Calculated properties

## ordered TaW0.5Mo0.5N2 (P3m1, no. 156)
WC results
N(E) within ~0.2 eV of E_F: 0.318 states/eV per atom

## intermetallic PtIrCu2 (Fm-3m, no. 225), at the lattice parameters of PtAgCu2
r2SCAN meta-GGA results
N(E) within ~0.2 eV of E_F: 1.230 states/eV per atom
Fermi-surface average of v_F: 2.667 10⁵ m/s
DOS spin polarization near E_F: -58.56 %
largest local magnetic moment (spin contribution): 0.801 μB

## Hf2Mn (I4/mmm), on the lattice of Ta2Mn
HSE06 hybrid DFT results
N(E) within ~0.2 eV of E_F: 0.696 states/eV per atom
Fermi-surface average of v_F: 4.459 10⁵ m/s

## Zr2Nb2Pd (I4/mmm)
r2SCAN meta-GGA results
N(E) within ~0.2 eV of E_F: 0.873 states/eV per atom
Drude plasma energy ħω_p averaged over directions: 4.689 eV
intraband plasma frequency ω_p (E ∥ ab): 5.072 eV
Drude ħω_p (c-axis component): 3.811 eV
(ρλ)_avg over directions: 10.11 10⁻¹⁶ Ω m²
ab-plane ρ × λ: 8.613 10⁻¹⁶ Ω m²